Simulation summary

According to DFT-LDA, Fe at the Ti position (Fe_Ti) in a sheet of TiSSe (8.33% Fe doping) (remark: doubtful) has an ionization potential (IP) of 6.40 eV.

According to r²SCAN+rVV10, a (11-20) slab of KInS2 (space group R-3m) (7.8 Å slab) has an ionization potential (IP) of 5.48 eV.

According to GGA-PBEsol, a (110) slab of SnSeS (t_film ≈ 8 Å, surface ∥ parent {100}_cubic, outermost S → O) has an ionization potential (IP) of 5.84 eV.

According to GGA-PBEsol, a (100) slab of Sr2TiSnO6 (space group I4/m) (8.4 Å slab) has an ionization potential (IP) of 6.24 eV.

According to r²SCAN, a sheet of HfS2 (space group P63/mmc) (2 layers) has an ionization potential (IP) of 6.94 eV.

According to PBE+D3(BJ), a (0001) slab of Bi2O3 (space group R-3c) (4.6 Å slab) has an ionization potential (IP) of 4.56 eV.

At the GGA-PBE level, a (100) slab of In3PAsSb (space group Imm2) (8.9 Å slab) shows an ionization potential (IP) of 4.69 eV.

At the HSE06@PBE level, an isolated sheet of PbPTe3 (space group R-3) (2 layers thick) shows an ionization potential (IP) of 5.32 eV.

According to GGA-PBEsol, a (010) slab of ordered Si0.5Ge0.5 (space group Ama2) (film thickness: 11.1 Å, termination: H) has an ionization potential (IP) of 4.72 eV.

According to HSE06@PBE, a (100) slab of tetragonal HfO2 (3.6 Å slab) has an ionization potential (IP) of 7.25 eV.

At the GGA-PBE level, a (100) slab of HfSiO4 (space group P-42_1m) (9.0 Å slab) shows an ionization potential (IP) of 7.34 eV.

At the MS2 level, a (100) slab of Na3PSe4 (space group P-42_1c) (11.1 Å slab) shows an ionization potential (IP) of 5.71 eV.

At the DFT-LDA level, an isolated sheet of monoclinic GeP (number of layers: 1) shows an ionization potential (IP) of 5.87 eV.

At the DFT-LDA level, a (11-20) slab of CdHgBeTe3 (space group P3m1) (8.9 Å slab) shows an ionization potential (IP) of 5.46 eV.

At the PBE0@PBE level, an isolated sheet of InTe shows an ionization potential (IP) of 6.06 eV.

At the GGA-PBE level, a (100) slab of ordered SrHf0.5Ti0.5O3 (space group I4/m) (5.7 Å slab) shows an ionization potential (IP) of 5.32 eV.

At the PBE+D3(BJ) level, an isolated sheet of hexagonal GaTe (3 layers thick) shows an ionization potential (IP) of 4.70 eV. Measurements on GaTe (C2/m) find an ionisation energy of 4.95 eV.

According to GGA-PBEsol, a (110) slab of CaHF (space group F-43m) (9.7 Å slab) has an ionization potential (IP) of 4.80 eV.

At the LAK level, a (110) slab of zincblende AlAs (10.1 Å slab) shows an ionization potential (IP) of 5.67 eV. In experiments on AlAs (F-43m), the ionisation energy is 6 eV.

According to HSE06+D4, a (101) slab of LiCuS (space group P4_2/mmc) (12.7 Å slab) has an ionization potential (IP) of 4.13 eV.

According to HSE06+D3(BJ), a (010) slab of ordered GaAs0.25Sb0.75 (space group Cm) (10.6 Å slab) has an ionization potential (IP) of 4.99 eV.

At the PBE+D3(BJ) level, an isolated sheet of 2H beta-GaSe (4 layers thick) shows an ionization potential (IP) of 5.24 eV. In the lab, GaSe (phase not stated) shows an ionisation energy of 5.4 eV.

According to r²SCAN+D3(BJ), an isolated sheet of ordered AlTe0.5Se0.5 (space group R3m) (4 layers thick) (remark: doubtful) has an ionization potential (IP) of 5.52 eV.

According to GGA-PBE, the (010) surface of Ge5Si (space group Imm2) (18.1 Å film, hydrogen-capped) has an ionization potential (IP) of 4.37 eV.

According to r²SCAN, a (110) slab of zincblende CdO (9.0 Å slab) has an ionization potential (IP) of 5.79 eV.

According to GGA-PBE, the (100) surface of Ga3PAsSb (space group Imm2) (10.1 Å film) has an ionization potential (IP) of 4.68 eV.

At the r²SCAN level, a (100) slab of ordered Ga0.5Al0.5As (space group Pmn2_1) (4.0 Å slab) shows an ionization potential (IP) of 5.71 eV.

According to r²SCAN, the (010) surface of NiAsP (space group Pca21) (5.6 Å film) has an ionization potential (IP) of 4.83 eV.

At the r²SCAN level, the (100) surface of Sc2GaN3 (space group Cmc21) (5.4 Å film) shows an ionization potential (IP) of 3.27 eV.

According to GGA-PBE, the (11-20) surface of SnSi2 (space group P3m1) (6.2 Å film, hydrogen-capped) has an ionization potential (IP) of 4.73 eV.

According to PBE+D3, a (111) slab of diamond-cubic Ge (film thickness: 16.3 Å, termination: H) has an ionization potential (IP) of 4.35 eV.

According to PBE0@PBE, a (110) slab of hawleyite (CdS) (10.4 Å slab) has an ionization potential (IP) of 6.98 eV. When CdS (phase not stated) is measured, the ionisation energy is 6.7 eV (single crystal, (110) face, 1x1 surface).